YZnIn$_{2}$ [#123] was studied in WC, where its mean density of states in a window of roughly ±0.4 eV centred on E$_{F}$ equals 0.385 states/eV per atom.

Ba2AgIn7 [P-4m2] was studied in r2SCAN, where its mean density of states in a window of roughly ±0.4 eV centred on E$_{F}$ equals 0.360 states/eV per atom.

CoNi$_{5}$Si$_{6}$ [#25] was studied in r2SCAN, where its mean density of states in a window of roughly ±0.4 eV centred on E$_{F}$ equals 0.260 states/eV per atom.

Within SG4, a Hf atom occupying a W lattice site in NbWCr$_{2}$ [#123] (1-in-8 replacement) is found to have a mean density of states in a window of roughly ±0.4 eV centred on E$_{F}$ of 0.738 states/eV per atom.

Zr$_{3}$Ir$_{2}$NiZn$_{2}$Ga [#8] was studied in rev-vdW-DF2, where its mean density of states in a window of roughly ±0.4 eV centred on E$_{F}$ equals 0.636 states/eV per atom.

Within r²SCAN+SOC, a neutral Ru-site vacancy (next to 7 Al, 6 Ru and 1 Ta) in TaRu$_{6}$Al$_{5}$ [#65] (calculated in a cell of 36 atoms) is found to have a mean density of states in a window of roughly ±0.4 eV centred on E$_{F}$ of 0.593 states/eV per atom.

A neutral Ti-site vacancy in YTi$_{2}$Al$_{4}$ [#139] (calculated in a cell of 28 atoms) was studied in PBEsol, where its mean density of states in a window of roughly ±0.4 eV centred on E$_{F}$ equals 0.925 states/eV per atom.

Within r2SCAN, an Au atom occupying a Zr lattice site (12-fold site) in Zr$_{5}$Te$_{4}$ [#87] (1-in-15 replacement) is found to have a mean density of states in a window of roughly ±0.4 eV centred on E$_{F}$ of 0.546 states/eV per atom.

Within r²SCAN+D3(BJ)-ATM, neutral interstitial H in HfTiSi$_{4}$ [#51] (calculated in a cell of 48 atoms) is found to have a mean density of states in a window of roughly ±0.4 eV centred on E$_{F}$ of 0.271 states/eV per atom.

Within LDA, a neutral Cu antisite on the Sn site in Sr$_{2}$Cu$_{4}$SnGe$_{3}$ [#115] (calculated in a cell of 40 atoms) is found to have a mean density of states in a window of roughly ±0.4 eV centred on E$_{F}$ of 0.412 states/eV per atom.

Ta2Ru [P-3m1] was studied in HSE06, where its mean density of states in a window of roughly ±0.4 eV centred on E$_{F}$ equals 0.278 states/eV per atom.

Within mBEEF, a neutral Pd antisite on the Al site (10-fold site) in SrPd$_{4}$Al$_{8}$ [#12] (calculated in a cell of 26 atoms) is found to have a mean density of states in a window of roughly ±0.4 eV centred on E$_{F}$ of 0.332 states/eV per atom.